DFT results

Q: What does LDA give for the (110) surface of Sc5Co2 (C2/c, monoclinic) (slab thickness = 10.8 Å) (remark: doubtful: it includes the strain energy of another functional's geometry)?
A: The specific surface energy is 1.49 J/m².

Task: estimate the SOGGA result for the (0001) surface of nickel stannate (R-3, rhombohedral) (slab thickness = 9.2 Å) (remark: doubtful: it includes the strain energy of another functional's geometry).
Answer: specific surface energy 1.61 J/m²

Q: What does HSE06 give for the (010) surface of LaCuO3 (Pbcm, orthorhombic) (slab thickness = 12.6 Å)?
A: The specific surface energy is 0.98 J/m².

Task: estimate the PET-OMAD-S (machine-learned potential) result for the (010) surface of RuRhPtAl3 (Amm2, orthorhombic) (slab thickness = 6.2 Å).
Answer: specific surface energy 2.05 J/m²

Q: What does HISS give for the (110) surface of Sc4ZrRu5 (P4/mmm, tetragonal) (slab thickness = 6.8 Å) (remark: doubtful: it includes the strain energy of another functional's geometry)?
A: The specific surface energy is 2.42 J/m².

Task: estimate the r²SCAN+rVV10 result for the (010) surface of PtPdSi2 (P2_1/m, monoclinic) (slab thickness = 3.6 Å) (remark: doubtful: it includes the strain energy of another functional's geometry).
Answer: specific surface energy 1.50 J/m²

Q: What does MACE-MPA-0 (machine-learned potential) give for the (100) surface of Rb4IrO4 (I4/m) (4.1 Å film) (remark: not the ground state)?
A: The specific surface energy is 0.33 J/m².

Task: estimate the HISS result for the (010) surface of MoCoGe4 (Pmc2_1, orthorhombic) (slab thickness = 16.1 Å) (remark: doubtful: it includes the strain energy of another functional's geometry).
Answer: specific surface energy 2.10 J/m²

Task: estimate the PET-MAD-S 1.6 (machine-learned potential) result for the (11-20) surface of Hf4C2SbAs (P-6m2, hexagonal) (slab thickness = 5.1 Å).
Answer: specific surface energy 2.24 J/m²

Measurements on SiO2 (quartz, P3121) find a mean surface energy of 0.78 J/m² (powder).
Q: What does PBEsol give for the (0001) surface of α-quartz SiO2 (P3221) (7.3 Å film)?
A: The specific surface energy is 2.39 J/m².

Q: What does r2SCAN give for the (110) surface of Y2AuAg3 (P4mm, tetragonal) (slab thickness = 7.8 Å)?
A: The specific surface energy is 1.03 J/m².

Task: estimate the BLYP result for the (100) surface of YAsO (Imm2, orthorhombic) (slab thickness = 9.8 Å) (remark: doubtful: it includes the strain energy of another functional's geometry).
Answer: specific surface energy 0.70 J/m²